Calculated properties

| compound | space group | system | method | result |
|---|---|---|---|---|
| MoS₄Ta | #57 | - | r2SCAN | atomic volume 20 Å³ per atom |
| BaGd₂O₄ | #62 | - | r2SCAN | max. atomic moment 6.85 μB; net magnetization 0.00 T; E(lowest non-FM order) − E(FM) -3 meV per magnetic atom |
| HfNbO₄ | #14 | no spin | r2SCAN | theoretical density 7.76 g/cm³; atomisation energy per atom 7.28 eV per atom |
| N₇O₂Zr₈ | #164 | - | r2SCAN | theoretical density 6.92 g/cm³; energy above the lowest-energy combination of other phases 76 meV/atom; atomisation energy per atom 7.18 eV per atom; DOS at E_F 0.32 per eV per atom |